Computed values

r2SCAN run on Pd9In2Sn [P4/mmm, tetragonal] finished: palladium 4d occupation number per atom = 9.4, occupied Pd 4d band centre relative to EF = -2.52 eV, indium 5s occupation number per atom = 1.1, occupied In 5s band centre relative to EF = -5.91 eV, indium 5p occupation number per atom = 1.9, occupied In 5p band centre relative to EF = -3.60 eV
r2SCAN run on AgCr4SnSe8 [F-43m, cubic] finished: tin 5p occupation number per atom = 1.9, selenium 4p occupation number per atom = 4.6, occupied Se 4p band centre relative to EF = -3.65 eV
r2SCAN run on La2YSc [C2/m, monoclinic] finished: scandium 3d occupation number per atom = 1.6, occupied Sc 3d band centre relative to EF = -0.79 eV
r2SCAN+U run on Y2AlVO6 [P21/c, monoclinic] finished: oxygen 2p occupation number per atom = 5.0, occupied O 2p band center relative to the valence band maximum = -4.08 eV
r2SCAN run on Ca3In4Ge2 [P-62m, hexagonal] finished: indium 5s occupation number per atom = 1.2, occupied In 5s band centre relative to EF = -5.88 eV, indium 5p occupation number per atom = 2.3, occupied In 5p band centre relative to EF = -3.39 eV, germanium 4s occupation number per atom = 1.5, occupied Ge 4s band centre relative to EF = -8.52 eV
r2SCAN run on TiRhPdCu [F-43m, cubic] finished: titanium 3d occupation number per atom = 2.7, occupied Ti 3d band centre relative to EF = -2.88 eV, rhodium 4d occupation number per atom = 8.4, occupied Rh 4d band centre relative to EF = -3.00 eV, palladium 4d occupation number per atom = 9.2, occupied Pd 4d band centre relative to EF = -4.14 eV
r2SCAN run on Gd2Te4SO14 [P-1] finished: gadolinium 5d occupation number per atom = 1.1, occupied Gd 5d band center relative to the valence band maximum = -3.14 eV, gadolinium 4f occupation number per atom = 7.1, occupied Gd 4f band center relative to the valence band maximum = -2.51 eV, tellurium 5s occupation number per atom = 1.4, occupied Te 5s band center relative to the valence band maximum = -7.88 eV
r2SCAN run on Zr2SiSb3 [P-4m2, tetragonal] finished: zirconium 4d occupation number per atom = 3.2, occupied Zr 4d band centre relative to EF = -2.33 eV, silicon 3p occupation number per atom = 2.8, occupied Si 3p band centre relative to EF = -3.54 eV, antimony 5s occupation number per atom = 1.6, occupied Sb 5s band centre relative to EF = -9.62 eV
r2SCAN+rVV10 run on RbKNa2I4 [P2/m] finished: rubidium 4p occupation number per atom = 6.0, occupied Rb 4p band center relative to the valence band maximum = -9.47 eV, potassium 3p occupation number per atom = 6.0, occupied K 3p band center relative to the valence band maximum = -12.49 eV, iodine 5p occupation number per atom = 5.7, occupied I 5p band center relative to the valence band maximum = -0.73 eV
r2SCAN run on Sc8P3OS3 [R-3m, rhombohedral] finished: scandium 3d occupation number per atom = 1.8, occupied Sc 3d band centre relative to EF = -2.89 eV, phosphorus 3p occupation number per atom = 4.0, occupied P 3p band centre relative to EF = -3.57 eV, oxygen 2p occupation number per atom = 5.0, occupied O 2p band centre relative to EF = -6.14 eV
r2SCAN run on AgNiSbS3 [P212121, orthorhombic] finished: antimony 5p occupation number per atom = 2.5, sulfur 3p occupation number per atom = 4.7, occupied S 3p band center relative to the valence band maximum = -3.61 eV
r2SCAN run on La4Co3Ge8 [Pmm2] finished: lanthanum 5d occupation number per atom = 2.2, occupied La 5d band centre relative to EF = -2.57 eV, lanthanum 4f occupation number per atom = 0.2, occupied La 4f band centre relative to EF = -1.62 eV, cobalt 3d occupation number per atom = 7.9, occupied Co 3d band centre relative to EF = -1.64 eV
r2SCAN+U+rVV10 run on C10H16CoO10 [P-1] finished: cobalt 3d occupation number per atom = 7.2, occupied Co 3d band center relative to the valence band maximum = -2.69 eV, hydrogen 1s occupation number per atom = 0.5, occupied H 1s band center relative to the valence band maximum = -7.00 eV, carbon 2p occupation number per atom = 2.5, occupied C 2p band center relative to the valence band maximum = -5.72 eV
r2SCAN run on Cu3SnSe2S2 [C2, monoclinic] finished: copper 3d occupation number per atom = 9.7, occupied Cu 3d band centre relative to EF = -2.15 eV, tin 5s occupation number per atom = 1.3, occupied Sn 5s band centre relative to EF = -8.37 eV, tin 5p occupation number per atom = 2.0, selenium 4p occupation number per atom = 4.7
r2SCAN run on Y4Mg5In [C2/m, monoclinic] finished: yttrium 4d occupation number per atom = 2.5, occupied Y 4d band centre relative to EF = -1.28 eV, indium 5s occupation number per atom = 1.3, occupied In 5s band centre relative to EF = -5.67 eV, indium 5p occupation number per atom = 3.0, occupied In 5p band centre relative to EF = -1.89 eV
r2SCAN run on BaF3 [Pmmn, orthorhombic] finished: barium 5p occupation number per atom = 5.9, occupied Ba 5p band center relative to the valence band maximum = -8.22 eV, fluorine 2p occupation number per atom = 5.6, occupied F 2p band center relative to the valence band maximum = -1.23 eV